Computed values

| Compound | Symmetry | Case | Functional | Result | observed |
|---|---|---|---|---|---|
| ZrS$_2$ | Fd$\bar{3}$m | (001) surface, 10.3-Å-thick slab | HISS | theoretical electronic band gap 1.89 eV | bulk ZrS2 (phase not stated): band gap = 1.68 eV (indirect) |
| BaMgAg | I4/mmm | (100) surface, 9.4 Å film | r2SCAN meta-GGA | theoretical electronic band gap 0.00 eV | - |
| RbBi2Br7 | P-1 | (100) surface, 14.7 Å film | DFT-LDA | CBM depth below vacuum 4.45 eV | - |
| PbZnSe$_2$ | P6$_3$mc | - | r²SCAN+rVV10 | formation energy per atom -0.63 eV per atom | - |
| Sr$_2$PdCu$_3$Sn$_4$ | P$\bar{4}$m2 | neutral Cu vacancy (4-fold site), 30-atom supercell | r2SCAN meta-GGA | average nearest-neighbor outward relaxation at the defect site -0.053 Å; maximum displacement of a host atom from its unrelaxed position 0.127 Å | - |
| Cs2MoOBr5 | I4mm | - | r2SCAN meta-GGA | CBM effective mass 1.75 mₑ | - |
| Ru$_3$Ga | P6$_3$/mmc | - | DFT-LDA | theoretical electronic band gap 0.00 eV | - |
| WMn$_2$ | P6$_3$/mmc | Co substitutional on Mn (site 1 of 2), doped with 4.17% cobalt | DFT (PBEsol) | N(E) within ~0.4 eV of E$_F$ 1.190 states/eV per atom | - |
| Hf2WGa2 | P4/mbm | - | r²SCAN+rVV10 | N(E) within ~0.2 eV of E$_F$ 0.467 states/eV per atom | - |
| Sn$_3$Ge$_3$Se$_4$Te$_2$ | Cm | Bi substitutional on Te (next to 4 Ge and 2 Sn), 1 in every 6 substituted | r2SCAN meta-GGA | cell length a 18.33 Å; unit-cell edge length b 4.136 Å; length of lattice vector c 8.844 Å; ⟨d⟩ from the doped site to its 6 NNs 3.047 Å; change in cell volume per atom -0.183 % | - |
| tetragonal Ta$_5$Si$_3$ | - | Fe substitutional on Ta (site 3 of 3), doped with 10% iron | DFT (PBEsol) | N(E) within ~0.4 eV of E$_F$ 0.460 states/eV per atom; DOS spin polarization near E$_F$ -8.57 %; net spin magnetic moment per cell 2.408 μ_B; maximum local spin moment 2.160 μ_B | - |
| monoclinic Li2IrI2Br4 | C2/m, monoclinic | - | rVV10 | bulk modulus 20 GPa | - |
| Mg$_5$Zn | R32 | - | r2SCAN meta-GGA | N(E) within ~0.2 eV of E$_F$ 0.319 states/eV per atom | - |
| AgCuAu$_2$Sn$_2$ | Cmme | (110) surface, 5.3-Å-thick slab | HSE06 hybrid DFT | WF 4.46 eV | - |
| HfTiBi | Pnma | neutral Bi vacancy, 24-atom supercell | SOGGA11 | N(E) within ~0.4 eV of E$_F$ 0.930 states/eV per atom | - |
| Cs$_2$SnBr$_3$ClI$_2$ | Fmm2 | - | DFT (PBEsol) | volume 37.4 Å3/atom | - |